First-principles data

GeSe [Cmcm] by HSE06 with spin-orbit coupling -> SOC-induced band gap narrowing (HSE06) 0.00 eV